DFT results

crystal  symmetry  system  method  remark  cell volume per atom [Å^3/atom]
Cr-Co compound CrCo  Pnma  -  PBEsol  -  10.5
mercury bismuth phosphide HgBiP  R3m  -  HSE06  doubtful: it relaxed to a cell whose proportions differ from the given one's by over 8%  31.8
Fe2Al3  I4/mmm  -  PBEsol  -  12.1
ordered BaCoSi0.25Ge0.75  I4mm  -  N12  -  25.6
titanium cobalt platinum silicide Ti3CoPt2Si3  P3m1  +1% isotropic strain within the (0001) plane  r2SCAN  -  16.5
Ti-Mo compound TiMo  C2/m  -  r2SCAN+SOC  -  15.9
Hg-Pd-Ga-Al compound Hg3PdGa2Al3  P-62m  -  PET-MAD-S 1.6 (machine-learned potential)  -  18.8
Y2BiSe  Fd-3m  -  PBEsol  -  26.5